First-principles data

| Formula | Space group | System | Method | Remark | Result |
|---|---|---|---|---|---|
| K–Mn pair (neutral atoms, isolated) | - | lowest electronic state found, relative to the separate atoms | scalar-relativistic PBE0 | not checked against measurements | interaction energy (3 Å apart) 0.139 eV; interaction energy (3.25 Å apart) -0.086 eV |
| amorphous In-Ga-Zn oxide (In:Ga:Zn = 2:3:1) | - | O atom (neighbours Ga at 1.84 Å (which has 4 O), Zn at 1.92 Å (4 O), Zn at 1.98 Å (4 O); 2.78 Å from the defect) at interstitial H (charge -1; as H on metal; nearest metals Zn at 1.6 Å, Ga at 2.6 Å, Ga at 2.7 Å, Ga at 3.1 Å and Ga at 3.1 Å) | HSE06 on r²SCAN geometries | such values missed their lab check; a learned potential made the glass; usually not the lowest form at this charge | quadrupole coupling C_Q of ¹⁷O 5.17 MHz; field-gradient asymmetry η 0.15 |
| the aqueous cleavage of the Si-N bond of Si(CH3)3-NHSiH3 (a cluster model of SiCN) by HF2⁻ | - | 3 further explicit waters, etchant at 1 mol/L, associative path | PBE0-D3(BJ)/SMD//B3LYP-D4 | this method missed its lab check; in ωB97M-V/SMD it lies below a neighboring minimum, so is no barrier from that side | Gibbs energy of the second transition state relative to the separated reactants (Si-N breaks, 25 °C) 56.4 kJ/mol |
| HfO₂:Si (Pca2₁, Si on 3.12% of cation sites) | - | stress-free, one quasi-random Hf31SiO64 cell, uniform polarization reversal with oxygen crossing the cation planes, through Pbcm | LDA | the same calculation in r2SCAN+rVV10 missed its lab check; real films switch at far lower fields | intrinsic coercive field from the path's steepest slope (forward) 20.8 MV/cm; intrinsic coercive field from the path's steepest slope (backward) 20.5 MV/cm |
| the aqueous cleavage of the Si-O bond of Si(OH)3-OH by HF | - | 3 further explicit waters, etchant at 1 mol/L, associative path | LC-ωPBE-D3(BJ)/SMD//B3LYP-D4 | this method missed its lab check; the change with temperature is unreliable | log10 of the Eyring rate per bond in s⁻¹ (80 °C, 1 mol/L of etchant) 1.1 |
| quartz (O₂Si) | #154 | point defect Ir_{Si}, in its lowest form at each charge | DD-r²SCAN | not checked against measurements | transition level above valence band (0/-1) 5.93 eV; pressure coefficient of the transition level's height above the valence band (0/-1) -143 meV/GPa; pressure coefficient of the transition level's depth below the conduction band (0/-1) 272 meV/GPa |
| gaseous W(CO)2 | - | name: dicarbonyltungsten | ωB97M-V//ωB97X-D3(BJ) | - | ground-state spin multiplicity 3 |
| hydroxyl-covered monoclinic HfO₂(1̄11) with OH densities of 2.3 nm⁻² (terminal) and 2.3 nm⁻² (bridging) | - | N atom (bonded to 3 C; one of 2 alike) of intact adsorbed 1,3-dimethylimidazol-2-ylidene, coverage 0.76 per nm² | r²SCAN on r²SCAN+rVV10 geometries | - | Bader charge of N (ground state) -1.33 e; Bader charge of N (with the core hole, counting its charge) -1.21 e; adsorbate's gain of Bader electrons with the core hole (which overstates the charge transfer) 0.15 |